Computed values

Compound; Symmetry; Case; Method; Remark; Electron-phonon coupling constant λ; Transport electron-phonon coupling constant λ_tr (along a); Transport electron-phonon coupling constant λ_tr (along b); Transport electron-phonon coupling constant λ_tr (along c); Logarithmic average phonon energy ω_log [meV]
LuAlSi; Cmcm, #63; -; r2SCAN + spin-orbit coupling; not checked against measurements; 0.273; 0.282; 0.275; 0.258; 21.0
Nb5B6; Cmmm, #65; a < b setting; r²SCAN; not checked against measurements; 0.331; 0.327; 0.342; 0.342; 36.0